Within HSE06 at r2SCAN's lattice, a vacancy of Si next to interstitial H in 4H-SiC (P63mc) (4H polytype, charge -1, C3v symmetry, local vibrational mode: the 3rd highest of 3, mostly of atoms other than the defect's H, in a phonon gap) (remark: its lab check passed, but had no case like this; the ground state's spin is unsure) is found to have an ω_harm of 660 cm^-1. gaseous W(O)Me2⁻ (doublet, anion of: dimethyloxotungsten) was studied in B2GP-PLYP-D3(BJ)//ωB97X-D3(BJ), where its electronic energy of the quartet relative to the doublet equals 0.56 eV. Within r2SCAN+rVV10, benzene adsorbed on Ir(111), with a quarter layer of O in fcc hollows (2×2) (intact molecule, surface coverage 0.98 nm^-2) (remark: a bond of the surface opens) is found to have an adsorbate net charge from Bader analysis of 0.55 e and a ΔΦ of -1.04 eV. Within DFT-r2SCAN, a vacancy on the Zn sublattice paired with substitutional S on the O site in zinc oxide (ZnO) (charge state 0) is found to have a Bader charge on a single O atom at 2.0 Å from the defect centre of -1.12 e, a mean Bader charge per atom for 2 Zn atoms lying 2.4 Å from the defect center of 1.16 e, a mean Bader charge per atom for 2 O atoms lying 2.8 Å from the defect center of -1.24 e, a Bader charge on a single Zn atom at 3.0 Å from the defect centre of 1.22 e, a Bader charge on a single Zn atom at 3.1 Å from the defect centre of 1.27 e and a mean Bader charge per atom for 2 Zn atoms lying 3.4 Å from the defect center of 1.28 e. Within RPBE ΔSCF on r2SCAN+rVV10 geometries, a Zn atom (in C2H5Zn; bonded to C, and to 3 Mo of the surface) of reacted ZnEt2 (split into C2H5Zn (on Mo) and C2H5 (on Mo)) on O(2×1)/Mo(110) with threefold-hollow adsorption at θ_O = 0.5 (surface coverage 0.89 nm⁻²) (remark: its lab check passed, but had no case like this; its calibration, in a metal, may not carry over; other products may be lower) is found to have a Zn 2p3/2 binding energy (referenced to the Fermi level, calibrated to one measured line) of 1021.39 eV. HfO2:Sn (6.25 cat%) in the monoclinic P21/c phase (polar-phase (111) in-plane lattice, ε∥ = -2%, this phase in its lowest-energy epitaxial orientation, single quasirandom Hf30Sn2O64 supercell) was studied in DFT-r2SCAN (remark: not checked against measurements; the monoclinic phase is strongly distorted), where its smallest of the three pseudocubic lattice parameters equals 5.028 Å, its intermediate pseudocubic lattice parameter equals 5.153 Å and its longest edge of the pseudocubic cell equals 5.364 Å. The initial uptake of bis(ethylcyclopentadienyl)ruthenium after the inhibitor trimethoxy(propyl)silane (100 Pa; a full layer wherever it stays) on bare Ru(0001) versus hydroxylated monoclinic ZrO2(-111), with 4.5 bridging OH per nm² (precursor at 10 Pa) was studied in transition-state theory on optB88-vdW//r2SCAN+rVV10 (no better than guessing on published processes) (remark: r2SCAN+rVV10 missed its lab check on sticking probabilities; first steps on ideal surfaces, not a film's selectivity; this approach missed its lab check on selectivity; uptake on Ru(0001) is rough; uptake on ZrO2 may be too low), where its lg of the substrate-to-substrate uptake rate ratio, Ru(0001) divided by ZrO2, T = 150 °C equals 35.3, its lg of the substrate-to-substrate uptake rate ratio, Ru(0001) divided by ZrO2, T = 250 °C equals 28.6 and its lg of the substrate-to-substrate uptake rate ratio, Ru(0001) divided by ZrO2, T = 350 °C equals 24.1. Within DFT-PBEsol, a kink in the B step (close-packed, with a triangular microfacet) on the (111) surface of Rh (Fm-3m) (unreconstructed, from the vicinal (9 11 5) surface with kinks 6.7 Å apart and terraces 7.7 Å wide, for the Rh atom with 6 neighbours within 3.20 Å) is found to have an outward displacement from the bulk position normal to the vicinal surface of -0.15 Å, a mean signed deviation of bond lengths from their bulk values of -2.7 % and an εd − EF (occupied states only) of -2.20 eV. Within DFT-r2SCAN, w-AlN:In with In at 16.7% of cation sites ((0001) film, biaxial strain ε = +1%, one Al40In8N48 quasirandom cell, no domain walls) (remark: not checked against measurements) is found to have a piezoelectric constant e33 of 1.50 C/m2, a piezoelectric constant e31 of -0.51 C/m2, a piezoelectric constant e15 of -0.27 C/m2 and a clamped-film piezoelectric coefficient e31,f of -0.97 C/m2. Within RPBE, the coincidence interface of IrAl(110) with O-terminated α-quartz SiO2(0001) (matched at 10:6 surface cells, rotated by 0°, SiO2 strained by 1.4% and -0.6%) (remark: not checked against measurements; an idealized interface; a lower structure may exist; the partner has distorted; the bare oxygen-rich face may have a lower form) is found to have a work of cleaving inside the IrAl, leaving its interfacial layer attached of 3.08 J m⁻². Within DFT-HSE06, a substitutional nitrogen impurity (N_O) in amorphous InGaZnO4 (mean over 6 sites with 1 In + 1 Ga + 1 Zn around the replaced O) (remark: a learned potential made the glass; not checked against measurements, and a related check on crystals missed; a single hole may be bound too weakly) is found to have a (+/0) level's depth below the conduction band minimum of 0.88 eV, a (0/-) level's depth below the conduction band minimum of 0.87 eV, a (+/0) level relative to the valence band maximum of 1.59 eV and a (0/-) level relative to the valence band maximum of 1.61 eV. The band of the Si-O stretch of O bonded to three Al and Si (mixed with the skeletal bend at Al bonded to six O; symmetric Al-O stretch of O bonded to three Al and Si; one mode per cell) at the reacting site after the step SiMe3(NMe2) → SiMe3* + NMe2* on bare α-Al2O3(0001) (1.4 nm² cell) was studied in DFT-PBEsol (remark: such values missed their lab check in r2SCAN+rVV10; the product may have lower forms; less sure, as it couples to atoms that were held), where its harmonic vibrational wavenumber ν̃ equals 685 cm^-1. Decohesion at a (111) layer of arsenic atoms substituting for aluminum in aluminum (Al) (Fm-3m, no. 225) (arsenic sheet concentration 3.63/nm², equivalent to 1 in every 4 primitive planar cells, neutral supercell, split at an interlayer distance of 2.30 Å) was studied in DFT-r2SCAN (remark: not checked against measurements), where its change in the work of rigid separation from the pure host value, per arsenic atom equals -0.58 eV, its maximum traction under rigid separation equals 10.7 GPa and its relative change in maximum cleavage stress compared with the pristine crystal equals -21.1 %. Within ωB97X-D3(BJ), gaseous SiF3I⁻ (doublet, anion of: trifluoroiodosilane) is found to have a charge on the Si atom from Hirshfeld population analysis (HPA) of 0.26 e, an algebraically smallest Hirshfeld charge of an individual fluorine atom of -0.28 e, a maximum Hirshfeld atomic charge q_max(F) of -0.26 e, a charge on the I atom from Hirshfeld population analysis (HPA) of -0.47 e, a Hirshfeld spin population on the Si atom of 0.53 and a lowest Hirshfeld spin population among the fluorine atoms of 0.03. An As interstitial defect in cubic yttrium oxide (lowest-energy state along the hop path) was studied in DFT-r2SCAN (remark: a rival form or path lies close; not checked against measurements), where its lowest eigenvalue of the elastic dipole tensor in charge state -1, with the Fermi level at the VBM (positive for lattice expansion) equals 19.8 eV, its second-largest principal value of the elastic dipole tensor Pij at q = -1 with the Fermi level at the valence band edge (positive sign for expansion) equals 21.9 eV and its largest principal value of the elastic dipole tensor in charge state -1 with the Fermi level at the VBM (positive for lattice expansion) equals 29.3 eV. the reaction chd* → cyclo[CH2CHCHCHCHCH]* + H* on C49-TiSi2(021) (chd: 1,3-cyclohexadiene) was studied in non-spin-polarized r2SCAN+rVV10//rev-vdW-DF2 in VASP (remark: the same calculation in rev-vdW-DF2 missed its lab check; these minima needn't be the lowest), where its forward Eb with the local minimum just ahead of the TS on the path as initial state equals 0.101 eV and its reverse activation barrier from the local minimum immediately after the transition state equals 0.564 eV.